Computed values

DD-PBE0 on HSE06 geometries run on rutile tin dioxide in P4_2/mnm, No. 136, Tc replacing Sn (Tc_Sn), charge +1, spin 1, about C2h symmetry, nucleus: Sn with 6 O at 2.05 to 2.13 Å, 3.74 Å from the atom with the most spin, mean of 2 alike (remark: the isotropic part lacks core polarization) finished: isotropic ¹¹⁹Sn hyperfine coupling a = -42.7 MHz, axial ¹¹⁹Sn hyperfine coupling b (A∥ = a + 2b) = -2.60 MHz